HISS gives O vacancy with added F near the amorphous HfO2/amorphous In2O3 interface (distance from interface 1 into the amorphous In2O3: 1.3 Å) (remark: one site in one model; a nearby site is lower; a lower state of another sort isn't counted; a lower structure may be missing; not checked against measurements) a fluorine binding energy (positive when bound, relative to the free atom) for EF at the top of the valence band of amorphous In2O3 of 1.98 eV, a binding energy of F relative to a free F atom (positive if bound), Fermi level at midgap of amorphous In2O3 of 3.46 eV and a fluorine binding energy (positive when bound, relative to the free atom) for EF at the bottom of the conduction band of amorphous In2O3 of 4.95 eV.